Calculated properties

Formula, Space group, Case, Theory, Remark, Resonance frequency for phonon scattering [THz]
c-BN, -, "substitutional silicon on the nitrogen site, net charge: +2, number of unpaired electrons: 3", PBEsol (partly with r²SCAN force constants) + T-matrix, "not checked against measurements; the defect's scattering is probably a little low; a weak resonance can come from the cell's size; leaves out scattering by the defect's spin or reorientation; from a small supercell, whose images affect the defect strongly", 9.5
4H-SiC, P63mc, "Br on C's site, 4H polytype, hexagonal (h) C site, charge +3", r²SCAN + T-matrix, not checked against measurements; the defect's scattering is probably a little low; a weak resonance can come from the cell's size, 5.0
diamond cubic Si, -, "tantalum at a substitutional site, charge state +1, Ta relaxed off-center", PBEsol (partly with r²SCAN force constants) + T-matrix, "not checked against measurements; from a small supercell, whose images affect the defect strongly", 2.1
wurtzite AlN, "P63mc, No. 186", "substitutional titanium on the aluminum site, charge state q = 0, spin S = 1/2", r²SCAN + T-matrix, not checked against measurements; leaves out scattering by the defect's spin or reorientation, 4.3
cubic diamond (C), -, "bromine at a substitutional site, in the q = +1 charge state", PBEsol (partly with r²SCAN force constants) + T-matrix, "not checked against measurements; from a small supercell, whose images affect the defect strongly; the force constants are rough", 6.9
zinc-blende AlP, F-43m, "In on Al's site, neutral", r²SCAN + T-matrix, not checked against measurements, 2.4
β-Si3N4, "P63/m, No. 176", "substitutional antimony on the silicon site, in the q = +1 charge state", PBEsol (partly with r²SCAN force constants) + T-matrix, not checked against measurements; the defect's scattering is probably a little low; a weak resonance can come from the cell's size; this method makes the pure crystal's conductivity far too high, 4.1
zinc-blende GaAs, F-43m, "interstitial F, charge -1", r²SCAN + T-matrix, not checked against measurements; the defect's scattering is probably a little low; a weak resonance can come from the cell's size, 1.1
diamond-cubic Ge, "Fd-3m, No. 227", "yttrium at a substitutional site, charge state -1, Y relaxed off-center", PBEsol (partly with r²SCAN force constants) + T-matrix, "not checked against measurements; from a small supercell, whose images affect the defect strongly; the host's gap nearly or wholly closes in this functional; rough, as an atom is too loosely held to be harmonic; rough, as it relaxed to another structure than r2SCAN's; that move may be an artifact of one k-point; rough, as its distortion may be an artifact of one k-point", 0.85
ZnInGaO4, "R3m, No. 160", "substitutional boron on the zinc site, ordered structure, +1 charge state", PBEsol (partly with r²SCAN force constants) + T-matrix, "not checked against measurements; the defect's scattering is probably a little low; a weak resonance can come from the cell's size; the real, disordered material conducts heat much less well", 2.2
wurtzite GaN, -, "nickel interstitial, net charge: +2, number of unpaired electrons: 2", r²SCAN + T-matrix, not checked against measurements; the defect's scattering is probably a little low; a weak resonance can come from the cell's size; leaves out scattering by the defect's spin or reorientation, 3.4
cubic BAs, -, "substitutional copper on the boron site, in the q = -2 charge state", HSE06 (partly with r²SCAN force constants) + T-matrix, not checked against measurements, 3.4
ZB InP, -, "substitutional gallium on the indium site, charge state q = 0", HSE06 (partly with r²SCAN force constants) + T-matrix, not checked against measurements, 3.0
zinc-blende BP, F-43m, "Ge on B's site, charge +1", PBEsol (partly with r²SCAN force constants) + T-matrix, "not checked against measurements; from a small supercell, whose images affect the defect strongly", 4.7
MgO, Fm-3m, "interstitial Fe, charge +2, 4 unpaired electrons", r²SCAN + T-matrix, "not checked against measurements; the defect's scattering is probably a little low; a weak resonance can come from the cell's size; leaves out scattering by the defect's spin or reorientation; rough, as an atom is too loosely held to be harmonic", 1.7